DFT results

When the gas-phase reaction In(nBu)Cl2 → InHCl2 + C4H8 (C4H8: 1-butene) is calculated with transition-state theory on PBE0-D3(BJ) (remark: not checked against measurements), the log10(k∞/s⁻¹) at 200 °C is -8.1, the log10(k∞/s⁻¹) at 300 °C is -4.4 and the log10(k∞/s⁻¹) at 400 °C is -1.8.

We ran HSE06-D3//r2SCAN+rVV10 on B(NMe2)3 adsorbed on α-cristobalite SiO2(101) with 4.9 single silanols per nm² (molecular adsorption, coverage 0.61 nm⁻²) (remark: the same calculation in r2SCAN+rVV10 missed its lab check) and found that its ΔE_ads (negative means binding) is -0.79 eV.

We ran r²SCAN on a Ga atom (bonded to 5 O; 2.76 Å from the defect) at interstitial H (charge -1; as a hydroxyl; nearest metals Ga at 2.4 Å, Ga at 2.7 Å, Ga at 2.8 Å, Ga at 2.9 Å and Ga at 3.1 Å) in am-Ga2O3 (remark: such values missed their lab check; a learned potential made the glass; metals trap two of the electrons, and in HSE06 such forms are almost never as stable as charge +1) and found that its gallium-71 quadrupolar coupling C_Q is 16.2 MHz and its η (EFG) is 0.39.

When the gas-phase electron-impact dissociative ionization SiHFBrI + e⁻ → F⁺ + SiHBrI + 2e⁻ is calculated with r2SCAN-D4//ωB97X-D3(BJ) (remark: not checked against measurements), the thermochemical threshold at 0 K is 23.76 eV.

We ran DD-PBE0 on HSE06 geometries on a substitutional Sn impurity at the Al site (SnAl) in corundum (Al2O3) (charge 0, spin 1/2, about C3 symmetry, nucleus: Al with 6 O at 1.85 to 2.01 Å, 4.94 Å from the atom with the most spin, mean of 3 alike) (remark: this charge is never the stable one) and found that its ²⁷Al C_Q is 2.72 MHz and its site spin magnetisation (Voronoi-cell integration) is 0.001 electrons.

When the reaction Ti(N(CH3)2)4(g) + 3 [Al(CH3)2Cl]2(g) + 5/2 H2(g) → Al3Ti(s) + 3 Al(CH3)Cl2(g) + 4 CH3NCH2(g) + 9 CH4(g) is calculated with rev-vdW-DF2 (remark: this method missed its lab check, putting depositions too far uphill), the ΔE_elec of reaction is 3.39 eV, the reaction free energy at 200 °C with each gas at 1 bar is -2.73 eV, the reaction free energy at 300 °C with each gas at 1 bar is -3.97 eV and the reaction free energy at 400 °C with each gas at 1 bar is -5.18 eV.

When the gas-phase dissociative ionization e⁻ + NiO(OH) → NiO + OH⁺ + 2 e⁻ is calculated with PBE0-D3(BJ)//ωB97X-D3(BJ) (remark: not checked against measurements), the thermochemical threshold at 0 K is 16.46 eV.

When the gas-phase reaction MgFCl → MgCl + F is calculated with r2SCAN-D4//PBE0-D3(BJ) (remark: not checked against measurements), the bond dissociation enthalpy, ΔH_298 is 567.2 kJ mol⁻¹.

When the reaction CCCHCHCCHO* + O* → CCCHCHCCO* + OH* on Mo(111) is calculated with optB88-vdW//rev-vdW-DF2 (remark: not checked against measurements), the Δ_rE for separately adsorbed species is 0.13 eV.

We ran RPBE on r2SCAN geometries on slip on (011) with slip vector [100] in WSi2 (I4/mmm) (0.99 Å between the planes across the cut, both in-plane directions shortened by 2%) (remark: not checked against measurements) and found that its unstable SFE with out-of-plane relaxation only is 2031 mJ/m².

When the 180° domain wall on (010) in polar orthorhombic (Pca21) HfO2 (with the tetragonal pattern kept and the polar layers shifted by half a cell, strained across the polar axis by -3% along a and 0% along b) is calculated with HSE06 on r2SCAN+rVV10 geometries (remark: not checked against measurements), the domain wall energy is 349.1 mJ/m² and the DW motion barrier for a uniform one-step displacement of the whole wall, O confined to its cation tetrahedron is 94.9 mJ/m².

When the gas-phase dissociative ionization e⁻ + Si(OEt)2 → Si(OEt) + OEt⁺ (rearranged) + 2 e⁻ is calculated with CCSD(T)//ωB97X-D3(BJ) (remark: not checked against measurements), the thermochemical threshold at 0 K is 11.13 eV.